Simulation summary

compound  case  functional  shortest Ce–O(carboxyl) bond length [Å]  longest Ce–O(carboxyl) bond length [Å]  d_min(Ce–OH2) [Å]  d_max(Ce–OH2) [Å]
aqueous [Ce(C3H3O4)(H2O)7]²⁺  capped square antiprismatic, doublet, ligand bound by 2 carboxyl O, protonated at carboxyl O; ligand, in any protonation state: malonate  B3LYP-D4/C-PCM with no outer waters  2.595  2.614  2.579  2.609